Simulation summary

r2SCAN+rVV10 gives initially clean Cu(111) after adsorption of 4.6 S atoms per nm² (0.66 nm^2 surface supercell) (remark: from a provisional projection) a ⟨ICOHP⟩ of the S–Cu bonds of an fcc-site S adatom bonded to 3 Cu of -2.39 eV and a mean sulfur–copper bond order from ICOBI for added sulfur bound to 3 copper atoms in a face-centered cubic hollow site of 0.36.